First-principles data

TaSi3Ge4 (space group P-43m) was studied in r2SCAN meta-GGA, where its V/N equals 22.6 Å³/atom. Within r2SCAN-L, BaSrSH2 (space group C2/m) is found to have a mixing energy relative to Ba₂SH₂ and Sr₂SH₂ in the P3̄m1 structure of 11.49 meV atom⁻¹.